Computed values

Q: What does r2SCAN+D3(BJ)-ATM give for a 2D form of MoSSe in Pnma, No. 62 (2 ML)?
A: The cleavage energy is 0.3 J/m².

Task: estimate the rev-vdW-DF2 result for a 2D form of TaS2 in R-3m, No. 166 (layer count 1).
Answer: cleavage energy 0.5 J/m²

Task: estimate the PET-OMAD-S+D3(BJ) (machine-learned potential) result for a 2D form of SbBr3 in R-3, No. 148 (2 ML).
Answer: cleavage energy 0.3 J/m²

Task: estimate the DFT-LDA result for a 2D form of TiOCl in Pmmn, No. 59 (2 ML).
Answer: cleavage energy 0.2 J/m²

Q: What does PBE+D3(BJ) give for a 2D form of Bi2Sb2SeTe5 in Cm, No. 8 (2 ML)?
A: The cleavage energy is 0.4 J/m².

Task: estimate the PBE+D3(BJ) result for a 2D form of SnSSe in C2/m, No. 12 (layer count 1).
Answer: cleavage energy 0.3 J/m²

Task: estimate the PET-OMat-S+D3(BJ) (machine-learned potential) result for a 2D form of β-HfNBr in R-3m, No. 166 (layer count 1).
Answer: cleavage energy 0.3 J/m²

Q: What does DFT-LDA give for a 2D form of monoclinic InSe (layer count 1)?
A: The cleavage energy is 0.4 J/m².

Q: What does DFT-LDA give for a 2D form of Zr2Se3S in Cm, No. 8 (layer count 1)?
A: The cleavage energy is 0.2 J/m².

Task: estimate the PBE+D3(BJ) result for a sheet of SnPtS4 in P2/m (3 layers).
Answer: cleavage energy 0.4 J/m²

Q: What does PBE+D3(BJ) give for a 2D form of BiSbSTe2 in R3m, No. 160 (2 ML)?
A: The cleavage energy is 0.6 J/m².

Task: estimate the PBE+D3(BJ) result for a 2D form of monoclinic GaTe (2 ML) (remark: doubtful: the k-mesh, or the interpolation on it, may be too coarse).
Answer: cleavage energy 0.5 J/m²

Q: What does SevenNet-l3i5+D3(BJ) (machine-learned potential) give for a sheet of PAsO4 in Pnma (2 layers)?
A: The cleavage energy is 0.9 J/m².

Task: estimate the r2SCAN+D3(BJ) result for a sheet of In2TeSe in Cm (1 layer).
Answer: cleavage energy 0.2 J/m²

Q: What does rev-vdW-DF2 give for a 2D form of rhombohedral GeSe (3 ML)?
A: The cleavage energy is 0.9 J/m².

Task: estimate the DFT-LDA result for a 2D form of rhombohedral WS2 (layer count 1).
Answer: cleavage energy 0.3 J/m²

Q: What does DFT-LDA give for a sheet of InGa5Te6 in Cm (2 layers)?
A: The cleavage energy is 0.2 J/m².

Task: estimate the PBE+D3(BJ) result for a 2D form of SnMoS4 in Pmmn, No. 59 (2 ML).
Answer: cleavage energy 0.5 J/m²

Q: What does rev-vdW-DF2 give for a 2D form of SnMgO2 in Aem2, No. 39 (3 ML)?
A: The cleavage energy is 0.4 J/m².

Task: estimate the PBE+D3(BJ) result for a 2D form of Ga2TeSe in P-3m1, No. 164 (3 ML).
Answer: cleavage energy 0.3 J/m²

Task: estimate the rev-vdW-DF2 result for a 2D form of 4Hb-TaSe2 in P63/mmc, No. 194 (2 ML) (remark: doubtful: differences from other cells or methods may come from unequal k-meshes, smearings or other settings).
Answer: cleavage energy 0.4 J/m²

Task: estimate the PET-MAD-S 1.6+D3(BJ) (machine-learned potential) result for a 2D form of Sb4S3Se3 in Pm, No. 6 (2 ML).
Answer: cleavage energy 0.4 J/m²

Task: estimate the PBE+D3(BJ) result for a sheet of TiSn2S6 in C2/m (1 layer).
Answer: cleavage energy 0.4 J/m²

Task: estimate the r2SCAN+D3(BJ) result for a 2D form of In5GaSe6 in Cm, No. 8 (2 ML).
Answer: cleavage energy 0.3 J/m²